Computed values

crystal, case, theory, remark, "adsorption energy, negative when adsorption is favourable [eV]"
PCl3 adsorbed on α-cristobalite SiO2(101) with 4.9 single silanols per nm², "coverage 0.61 per nm², intact", rev-vdW-DF2//r2SCAN+rVV10, the same calculation in r2SCAN+rVV10 missed its lab check, -0.41